Calculated properties

Calculations on SiS2 [P3221] with LDA yield a lowest optical phonon frequency at Γ (imaginary shown as negative) of 60.87 cm^-1, a mean clamped-ion dielectric constant of 6.586, a zero-frequency electronic refractive index (directional average) of 2.566 and an extraordinary minus ordinary refractive index of 0.181. Calculations on monoclinic Pd4Au [C2/m, #12] with EAM (force field) yield a lowest optical phonon frequency at Γ (imaginary shown as negative) of 42.00 cm^-1. With PBEsol, we obtain for monoclinic In2BBi3 [Cm, #8] a lowest optical phonon frequency at Γ (imaginary shown as negative) of -27.54 cm^-1. With PBEsol, we obtain for Sn2HfSiO8 [C2/m] a lowest optical phonon frequency at Γ (imaginary shown as negative) of 53.28 cm^-1, a mean clamped-ion dielectric constant of 4.475 and a zero-frequency electronic refractive index (directional average) of 2.115. Calculations on CoGaGe [F-43m] with LDA yield a lowest optical phonon frequency at Γ (imaginary shown as negative) of 189.5 cm^-1. With r2SCAN, we obtain for tetragonal V3Al [P4/mmm, #123] (biaxially strained by -2.4% in the (100) plane) a lowest optical phonon frequency at Γ (imaginary shown as negative) of 182.1 cm^-1. With BEEF-vdW, we obtain for cubic WMnFeAl [F-43m, #216] (biaxially strained by -1% in the (001) plane) a lowest optical phonon frequency at Γ (imaginary shown as negative) of 186.6 cm^-1. With r2SCAN, we obtain for GaB2P3 [P3m1] (at 4 GPa) a lowest optical phonon frequency at Γ (imaginary shown as negative) of 112.4 cm^-1. With r2SCAN+D3(BJ), we obtain for monoclinic TaNbCTe2 [C2/m, #12] a lowest optical phonon frequency at Γ (imaginary shown as negative) of 78.93 cm^-1. With LDA, we obtain for TaS2 [R-3m] a lowest optical phonon frequency at Γ (imaginary shown as negative) of 225.9 cm^-1. With MACE-MPA-0 (machine-learned potential), we obtain for tetragonal Y2CuZnAs2O2 [P-4m2, #115] (biaxially strained by +1.6% in the (110) plane) a lowest optical phonon frequency at Γ (imaginary shown as negative) of 50.09 cm^-1. With BEEF-vdW, we obtain for trigonal In2NP [P3m1, #156] (under 1.5 GPa pressure) a lowest optical phonon frequency at Γ (imaginary shown as negative) of 32.11 cm^-1. With PBEsol, we obtain for orthorhombic TaNb2MoP4 [Pmm2, #25] a lowest optical phonon frequency at Γ (imaginary shown as negative) of 81.82 cm^-1, an electron-phonon interaction constant lambda of 0.261 and an electronic mean free path ℓ at room temperature of 7.018 nm. Calculations on rhombohedral W2GaC [R3m, #160] (same cell size and shape as V2GaC) with r2SCAN yield a lowest optical phonon frequency at Γ (imaginary shown as negative) of 114.6 cm^-1. With r2SCAN, we obtain for hexagonal HfSiC2 [P63mc, #186] (under 5 GPa pressure) a lowest optical phonon frequency at Γ (imaginary shown as negative) of 46.99 cm^-1, an isotropic average of the lattice thermal conductivity tensor at room temperature of 38.65 W m⁻¹ K⁻¹, a lattice thermal conductivity κ⊥ (normal to c) at room temperature of 45.47 W m⁻¹ K⁻¹, a κph ∥ c at room temperature of 25.00 W m⁻¹ K⁻¹ and an isotropic average of the lattice thermal conductivity tensor at room temperature in the absence of isotopic disorder of 39.78 W m⁻¹ K⁻¹. Calculations on cubic WO3 (tungsten trioxide) [Pm-3m, #221] (strained +4.5% in shear between [001] and [110]) with HISS+SOC yield a lowest optical phonon frequency at Γ (imaginary shown as negative) of -301.8 cm^-1.